Computed values

DFT-r2SCAN gives a pair made of a phosphorus-for-germanium substitution and a missing germanium atom in zinc-blende SiGe (ordered compound, not a random alloy, M_tot(q = +1) = 0 μB, M_tot(q = 0) = 1 μB, q = 0 in a local, not global, energy minimum) (remark: the same atoms are lower as another defect; this method missed its lab check) a (+1/0) level relative to the valence band maximum of 0.02 eV and a (+1/0) level's depth below the conduction band minimum of 0.76 eV. r2SCAN with HSE06 band edges gives a ruthenium-for-zinc substitution in zinc-blende ZnS (remark: less sure for a partly filled d or f shell; the host's gap may be too narrow) a (+2/+1) level relative to the valence band maximum of 0.69 eV, a (+2/+1) level's depth below the conduction band minimum of 2.69 eV, a (+1/0) level relative to the valence band maximum of 1.47 eV, a (+1/0) level's depth below the conduction band minimum of 1.91 eV, a (0/-1) level relative to the valence band maximum of 2.20 eV and a (0/-1) level's depth below the conduction band minimum of 1.17 eV. DFT-r2SCAN predicts that a pair made of a germanium-for-silicon substitution and a germanium-for-silicon substitution in β-Si3N4 (total spin moment of 1 μB in the -1 charge state and 0 μB in the -2 charge state, with a metastable structure in the -1 charge state) (remark: it has rearranged away from the named sites; one charge is never the lowest (negative U); this method missed its lab check) has a (-1/-2) level relative to the valence band maximum of 2.54 eV and a (-1/-2) level's depth below the conduction band minimum of 2.45 eV. r2SCAN with HSE06 band edges gives interstitial phosphorus in ordered inverse spinel Zn2SnO4 (space group P4122) (remark: a lower state may be missing; an unsure finite-size correction; the host's gap may be too narrow) a (+5/+3) level relative to the valence band maximum of 1.94 eV and a (+5/+3) level's depth below the conduction band minimum of 1.33 eV. DFT-HSE06 predicts that interstitial aluminum in monoclinic As2Se3 (space group P21/c) (remark: a lower state may be missing; this method missed its lab check) has a (+1/-1) level relative to the valence band maximum of 1.27 eV and a (+1/-1) level's depth below the conduction band minimum of 0.77 eV. r2SCAN+rVV10 predicts that Cr_W in free-standing monolayer Janus 2H-WSSe (remark: such values missed their lab check) has a (+1/0) level relative to the valence band maximum of -0.28 eV, a (+1/0) level's depth below the conduction band minimum of 2.13 eV, an ε(+1/0) − E_vac of -5.94 eV, a (0/-1) level relative to the valence band maximum of 1.60 eV, a (0/-1) level's depth below the conduction band minimum of 0.25 eV and an ε(0/-1) − E_vac of -4.06 eV. G₀W₀@r2SCAN + r2SCAN relaxation energies predicts that a rhenium-for-beryllium substitution in alpha-BeO (remark: spin-orbit coupling matters here, and is left out; less sure for a partly filled d or f shell; an unsure finite-size correction; the host's gap may be too narrow; not converged with the cell's size; not checked against measurements) has a (+2/+1) level relative to the valence band maximum of 4.27 eV. r2SCAN+rVV10 gives Al_ad on the Se-terminated surface of free-standing monolayer MoSSe (Janus 2H) (remark: such values missed their lab check) a (+1/0) level relative to the valence band maximum of 1.24 eV, a (+1/0) level's depth below the conduction band minimum of 0.43 eV and an ε(+1/0) − E_vac of -4.64 eV. DD-r2SCAN predicts that a platinum-for-gallium substitution in CuAu-type InGaAs2 (ordered phase of the alloy, minimum-energy defect configuration at each q) (remark: the spin is unsure; not checked against measurements) has a (+1/0) level relative to the valence band maximum of 0.14 eV, a pressure coefficient of ε(+1/0) − EV of -6 meV/GPa and a pressure dependence of the (+1/0) level depth below EC, d(EC − ET)/dP of 106 meV/GPa. DFT-HSE06 gives a pair made of a beryllium-for-gallium substitution and a chlorine-for-oxygen substitution in β-Ga2O3 (ground-state configuration in each charge state) (remark: the spin is unsure; not checked against measurements) a (+2/+1) level relative to the valence band maximum of 0.34 eV, a pressure coefficient of ε(+2/+1) − EV of 1 meV/GPa and a pressure dependence of the (+2/+1) level depth below EC, d(EC − ET)/dP of 46 meV/GPa. DFT-r2SCAN gives Cl on As's site in zinc-blende GaAs (space group F-43m) (net spin 0 μB at charge +2 and 1 μB at charge +1) (remark: one charge is never the lowest (negative U); one charge would lose its carrier to a band; this method missed its lab check) a (+2/+1) level relative to the valence band maximum of 1.00 eV and a (+2/+1) level's depth below the conduction band minimum of -0.05 eV. DD-RSH-CAM gives a titanium-for-aluminum substitution in YAG (Y3Al5O12) (space group Ia-3d) (16a site, CN = 6 (O), d_avg = 1.92 Å) (remark: not converged with the cell's size; less sure for a partly filled d or f shell; a charge may not be stable; the carriers may be the host's own; the host's gap may be too wide; this method missed its lab check) a (-1/-2) level relative to the valence band maximum of 7.88 eV and a (-1/-2) level's depth below the conduction band minimum of 0.19 eV. HSE06 on r2SCAN geometries gives interstitial Co in amorphous HfAl2O5 (lowest-energy site per supercell, averaged over supercells) (remark: not checked against measurements; a learned potential made the glass) a (+3/+2) level relative to the valence band maximum of 1.25 eV, a (+2/+1) level relative to the valence band maximum of 3.91 eV, a (+1/0) level relative to the valence band maximum of 4.79 eV and a (0/-1) level relative to the valence band maximum of 4.89 eV. DD-RSH-CAM gives Pd on Al's site in InAl7N8 (space group Cm) (an ordered alloy, on the 2a site with 4 N neighbours at a mean 1.91 Å) (remark: less sure for a partly filled d or f shell; a charge may not be stable) a (+2/+1) level relative to the valence band maximum of 0.14 eV and a (+2/+1) level's depth below the conduction band minimum of 5.07 eV. DFT-HSE06 gives Si on Hf's site in HfSiO4 (space group I41/amd) (net spin 1 μB at charge -1 and 0 μB at charge -2) a (-1/-2) level relative to the valence band maximum of 5.38 eV and a (-1/-2) level's depth below the conduction band minimum of 1.86 eV. dielectric-dependent range-separated hybrid r2SCAN predicts that one K adatom on unsupported pentagonal single-layer PdSe2 (remark: such values missed their lab check) has a (+1/0) level relative to the valence band maximum of 1.65 eV, a (+1/0) level's depth below the conduction band minimum of 1.15 eV, an ε(+1/0) − E_vac of -4.65 eV, a (0/-1) level relative to the valence band maximum of 2.45 eV, a (0/-1) level's depth below the conduction band minimum of 0.35 eV and an ε(0/-1) − E_vac of -3.85 eV. r2SCAN with HSE06 band edges predicts that a cobalt-for-lead substitution in orthorhombic perovskite PbZrO3 (space group Pbam) (4g Wyckoff position, first coordination shell of 4 oxygen atoms at an average distance of 2.50 Å) (remark: less sure for a partly filled d or f shell; a charge may not be stable; the host's gap is unsure; this method missed its lab check) has a (-1/-2) level relative to the valence band maximum of 3.34 eV, a (-1/-2) level's depth below the conduction band minimum of 0.52 eV, a (-2/-3) level relative to the valence band maximum of 3.41 eV and a (-2/-3) level's depth below the conduction band minimum of 0.44 eV. DD-r2SCAN gives a pair made of a phosphorus-for-silicon substitution and interstitial hydrogen in low quartz (SiO2) (net magnetization 0 μB (q = 0), 1 μB (q = -1)) (remark: one charge is never the lowest (negative U)) a (0/-1) level relative to the valence band maximum of 9.18 eV and a (0/-1) level's depth below the conduction band minimum of 1.40 eV. G₀W₀@r2SCAN + r2SCAN relaxation energies gives a niobium-for-magnesium substitution in magnesium zinc oxide MgZnO2 (space group Pmc21) (alloy with ordered site occupancies) (remark: less sure for a partly filled d or f shell; an unsure finite-size correction; the host's gap may be too narrow; a doubtful quasiparticle; not converged with the cell's size; not checked against measurements) a (+3/+2) level relative to the valence band maximum of 3.17 eV. HISS gives a pair made of a substitutional beryllium impurity and a carbon vacancy in diamond (C) (net magnetization 2 μB (q = -2), 1 μB (q = -3)) (remark: an unsure charge correction; this method missed its lab check) a (-2/-3) level relative to the valence band maximum of 5.42 eV and a (-2/-3) level's depth below the conduction band minimum of 0.60 eV. DFT-r2SCAN predicts that F on O's site next to Ga on Al's site in α-Al2O3 (space group R-3c) (in its lowest form at each charge) (remark: its two charges lie on unlike sites or axes; not checked against measurements) has a (+1/-1) level relative to the valence band maximum of 5.75 eV, a pressure coefficient of ε(+1/-1) − EV of 31 meV/GPa and a pressure dependence of the (+1/-1) level depth below EC, d(EC − ET)/dP of 19 meV/GPa. DD-r2SCAN gives a pair made of a boron-for-gallium substitution and a manganese-for-gallium substitution in wurtzite GaN (space group P63mc) (ground-state configuration in each charge state) (remark: not checked against measurements) a (0/-1) level relative to the valence band maximum of 1.88 eV, a pressure coefficient of ε(0/-1) − EV of 19 meV/GPa and a pressure dependence of the (0/-1) level depth below EC, d(EC − ET)/dP of 18 meV/GPa. HISS gives vanadium (V, which isn't a vacancy) on Si's site in Si2N2O (space group Cmc21) (net spin 2 μB at charge -1 and 3 μB at charge -2) (remark: this method missed its lab check) a (-1/-2) level relative to the valence band maximum of 6.66 eV and a (-1/-2) level's depth below the conduction band minimum of 0.77 eV. r2SCAN with HSE06 band edges predicts that Re on Al's site in ScAl7N8 (space group Cm) (an ordered alloy, on the 2a site with 4 N neighbours at a mean 1.91 Å) (remark: spin-orbit coupling matters here, and is left out; less sure for a partly filled d or f shell; an unsure finite-size correction; the host's gap may be too narrow) has a (+3/+2) level relative to the valence band maximum of 1.08 eV and a (+3/+2) level's depth below the conduction band minimum of 4.27 eV.